| Crystal | Symmetry | Case | Method | Remark | F–In stretching force constant for the 2 nearest In atoms among the neighbors of F and of its initial site [eV/Å²] | Longitudinal spring constant between fluorine and its 3rd through 4th nearest indium atoms among the neighbors of its relaxed and initial positions [eV/Å²] |
|---|---|---|---|---|---|---|
| zinc-blende indium monoarsenide | F-43m | F substitutional on As (F_{As}), net charge +2, off-centre F in the optimised geometry | PBEsol | the host's gap nearly or wholly closes in this functional; rough, as a distortion around the defect is nearly unstable | 3.0 | -0.3 |